Calculated properties

When a (110)-oriented surface of trirutile O6Ta2V is calculated with DFT (PBEsol), the work function Φ is 4.3 eV. We ran DFT (r2SCAN) on a (40-1)-oriented surface of Bi2Pd3Sr [C2/m, monoclinic] and found that its work function Φ is 3.2 eV. When a (112)-oriented surface of AgMg4Sr [Cmcm, orthorhombic] is calculated with DFT (r2SCAN), the work function Φ is 3.4 eV. We ran DFT (r2SCAN) on the (114) surface of Pt3Sb [I4/mmm] and found that its work function Φ is 5.1 eV.